Calculated properties

Crystal; Space group; Functional; Result
cubic ThSr3N3; Pm-3m, cubic; r2SCAN meta-GGA; formation energy -1.02 eV per atom
trigonal La2PbI2; P-3m1, trigonal; r2SCAN+rVV10; "density 6.05 g/cm³; energy above competing phases -21 meV/atom; cohesive energy 4.27 eV/atom"
tetragonal Rh2MgGe; I4/mmm, tetragonal; r2SCAN meta-GGA; net magnetic moment 0.00 μB per atom
34 nm P-doped Si (4×10²⁰ cm⁻³) on B-doped Si (5×10¹⁸ cm⁻³) after annealing at 1150 °C for 0.001 s with 3 times the interstitial concentration; -; r2SCAN solubility by mass action in a pair-diffusion simulation; active dopant at the surface 24.4 10¹⁹ cm⁻³
GaP, doped with 10^17 cm⁻³ Zn, grown at 900 °C with anion share 0; -; VASP (PBEsol with hybrid band edges); "log10 of the holes per cm³ 16.97; acceptor level 0.0451 eV; supersaturation -0.768 eV"
orthorhombic Cs3SbO4; Pmmn, orthorhombic; HSE06 hybrid DFT; calculated least direct gap 4.53 eV
GaAs grown in a hydrogen ambient (10^−1 bar, 580 °C, anion share 0.35) with Mg at a doping level of 10^16.85 cm⁻³ and given a post-growth anneal at 550 °C; -; VASP (PBEsol with hybrid band edges); "log10 of the holes per cm³ 16.84; acceptor level 0.0203 eV; supersaturation -0.292 eV"
orthorhombic K2Se2S; Cmc21, orthorhombic; r2SCAN+rVV10; "density 3.06 g/cm³; energy above competing phases 32 meV/atom; cohesive energy 2.99 eV/atom"